Computed values

AlTiN2 (space group I4_1/amd), Cl trapped at a vacancy of Al, Cl coordinated by 6 N, 3 Ti and 1 Al, one Ti atom moved onto a site of Al, vacancy formation energy included, Cl referenced to Cl2 gas, removed Al referenced to elemental Al
functional: RPBE on rescaled r²SCAN geometries
remark: not checked against measurements
E_sol (no ZPE): 6.68 eV
energy of dissolution (r2SCAN ZPVE included): 6.73 eV